First-principles data

GaSe(0001) [P63/mmc] covered by PbFCl-type CaHBr(001) by r2SCAN+rVV10 → work of separation 0.184 J/m², shortest distance across 3.67 Å, interface dipole -0.0145 eV
Amm2 La4O4Se3(100) on R-3m TlErS2(0001) by r2SCAN+rVV10 → work of separation 0.462 J/m², shortest distance across 3.12 Å, interface dipole 0.433 eV